Computed values

Li4Ba3Sb4 (space group Immm, no. 71); r2SCAN+SOC (remark: The undoped crystal's own electrons and holes change the coefficient by 10 μV/K or more up to 10²⁰ per cm³ at 300 K, up to 10²⁰ at 600 K and up to 10²⁰ at 900 K, and the second set's often at heavier doping and lower temperature too. Those values, of which some even have their sign reversed, hang on the overlap, and on giving electrons and holes the same relaxation time. r2SCAN can close a real gap. HSE06 gives these bands a gap of 0.02 eV); electrical conductivity per relaxation time σ/τ of the undoped material at 300 K 11 ×10¹⁸ per Ω m s; electrical conductivity per relaxation time σ/τ of the undoped material at 600 K 15 ×10¹⁸ per Ω m s; electrical conductivity per relaxation time σ/τ of the undoped material at 900 K 19 ×10¹⁸ per Ω m s
Sr2FeTaO6 (space group P2_1/c, no. 14), evaluated at temperature T = 300 K; r2SCAN+U; cubic-to-harmonic force ratio in percent at classical thermal displacements 14; Γ_4ph as a percentage of Γ_total for heat-carrying phonons 15; percentage contribution of tunneling to thermal conductivity 21
SrMn2F6 (space group P-31m, no. 162); r2SCAN+U; calculated minimum vertical gap between the valence and conduction bands 3.65 eV
RaAc2PtO5 (space group P4/mbm, no. 127), evaluated at temperature T = 600 K; r2SCAN; lattice thermal conductivity 1.5 W/mK; κL (isotopically pure) 1.5 W/mK; κ_lat (grain size 100 nm) 1.4 W/mK; thermal diffusivity α (lattice only) 0.65 mm²/s; CV 2.31 MJ/(m³ K); heat-capacity-weighted anharmonic linewidth-to-frequency ratio in percent 6.1